Computed values

Measurements on unstrained NbC0.5 (alloy, orthorhombic) find a band gap of 0 eV (a metal, no gap). At the r²SCAN level, niobium subcarbide (P-3m1) (-3.6% uniaxial strain parallel to [0001]) shows a calculated band gap of 0.00 eV.
At the LDA level, CoNi3 (R-3m) (+1.6% biaxial strain in the (0001) plane) shows a calculated band gap of 0.00 eV.
In experiments on HfInPd2 (Fm-3m), the band gap is 0 eV (Heusler, a metal, no gap). According to r2SCAN-L, L21 HfInPd2 has a calculated band gap of 0.00 eV.
According to r2SCAN-L, BiIn4Sb3 (I4mm) has a calculated band gap of 0.00 eV.
At the HSE06 level, IrCuMg4 (P4/mmm) shows a calculated band gap of 0.00 eV.
When Cu3S4Sb (famatinite, I-42m) is measured, the band gap is 0.74 eV (298 K). According to HSE06, Cu3S4Sb (P-43m) (remark: doubtful) has a calculated band gap of 0.38 eV.
At the LDA level, Al3BInSb5 (Imm2) shows a calculated band gap of 0.00 eV.
According to PBE0, Ge2N4Si (Imma) (-2.25% (001) biaxial strain) has a calculated band gap of 4.32 eV.
At the r²SCAN level, F6RbTc (Fm-3m) (+1% (110) biaxial strain) shows a calculated band gap of 0.00 eV.
At the QSGW level, AlSiP (P3m1) (-1.5% biaxial strain in the (0001) plane) shows a calculated band gap of 1.68 eV.
At the HSE06 level, CdInPS (R3m) (-1.2% uniaxial strain parallel to [0001]) shows a calculated band gap of 1.62 eV.
Measurements on unstrained Pd2ScSn (BiF3 type, Fm-3m) find a band gap of 0 eV (a metal, no gap). At the r2SCAN+SOC level, full-Heusler Pd2ScSn (+1% uniaxial strain parallel to [001]) shows a calculated band gap of 0.00 eV.
At the HSE06 level, aluminium arsenate (I-4) shows a calculated band gap of 6.51 eV.
According to HISS, TlYTe2 (R3m) (on the lattice of TlBiTe2) has a calculated band gap of 1.37 eV.
At the HSEsol+SOC level, MgLaPt (P4/nmm) shows a calculated band gap of 0.00 eV.
According to HISS+SOC, AlIn3N3Sb (R3m) has a calculated band gap of 0.00 eV.